First-principles data

Task: estimate the r2SCAN result for Mg2Ni2RuZn5 (P4/mbm).
Answer: Ni–Zn nearest-neighbor distance 2.39 angstrom, Mg–Ni nearest-neighbor distance 2.49 angstrom and Ru–Zn nearest-neighbor distance 2.66 angstrom

Task: estimate the r2SCAN result for TaNi$_{2}$Pd (I4/mmm).
Answer: Ni–Pd nearest-neighbor distance 2.64 angstrom and Ta–Ni nearest-neighbor distance 2.64 angstrom

Task: estimate the r2SCAN result for NbV2W (Fm-3m).
Answer: Nb–V nearest-neighbor distance 2.69 angstrom and V–W nearest-neighbor distance 2.69 angstrom

Task: estimate the r2SCAN result for YRh2GaGe (I4mm).
Answer: Rh–Ge nearest-neighbor distance 2.42 angstrom, Rh–Ga nearest-neighbor distance 2.45 angstrom and Y–Ga nearest-neighbor distance 3.20 angstrom

Task: estimate the r²SCAN+U result for CrTiAsO$_{6}$ (P$\bar{3}$1c).
Answer: As–O nearest-neighbor distance 1.83 angstrom, Ti–O nearest-neighbor distance 1.95 angstrom and Cr–O nearest-neighbor distance 2.03 angstrom

Q: What does r²SCAN+rVV10 give for Bi$_{2}$MgSe$_{4}$ (R$\bar{3}$m)?
A: The Mg–Se nearest-neighbor distance is 2.77 angstrom and the Bi–Se nearest-neighbor distance is 2.83 angstrom.

Task: estimate the r²SCAN+rVV10 result for CeCd$_{2}$I$_{8}$ (C2/m).
Answer: Cd–I nearest-neighbor distance 2.68 angstrom and Ce–I nearest-neighbor distance 3.04 angstrom

Task: estimate the r2SCAN result for antiperovskite Sc$_{3}$SnC.
Answer: Sc–C nearest-neighbor distance 2.26 angstrom and Sc–Sn nearest-neighbor distance 3.20 angstrom

Task: estimate the r2SCAN result for Sc$_{8}$MgC$_{5}$ (C2/m).
Answer: Sc–C nearest-neighbor distance 2.21 angstrom and first-neighbor distance r(Mg–Mg) 3.35 angstrom

Q: What does r2SCAN give for BaCaMgAl (F$\bar{4}$3m)?
A: The Ba–Al nearest-neighbor distance is 3.50 angstrom, the Ba–Mg nearest-neighbor distance is 3.50 angstrom and the Ca–Mg nearest-neighbor distance is 3.50 angstrom.

Q: What does r²SCAN+rVV10 give for BaAm$_{2}$S$_{4}$ (Pnma)?
A: The Am–S nearest-neighbor distance is 2.74 angstrom and the Ba–S nearest-neighbor distance is 3.19 angstrom.

Q: What does r2SCAN give for Ca$_{2}$Zn$_{2}$Sn (Immm)?
A: The first-neighbor distance r(Zn–Zn) is 2.42 angstrom, the Zn–Sn nearest-neighbor distance is 2.77 angstrom and the Ca–Zn nearest-neighbor distance is 3.19 angstrom.